Calculated properties

r2SCAN+rVV10 gives isolated Cs atom on free-standing monolayer 1H-MoS₂ with one Re-for-Mo substitution (at its landing site) a Bader charge of Cs of 0.91 e and a d_min(Cs–S) of 3.43 Å.
r2SCAN+rVV10 gives single Cs atom on free-standing ML 1T-TiS₂ with a top-bottom S vacancy pair at the shortest possible separation (at its landing site) a Bader charge of Cs of 0.89 e, a d_min(Cs–S) of 3.70 Å and a d_min(Cs–Ti) of 4.07 Å.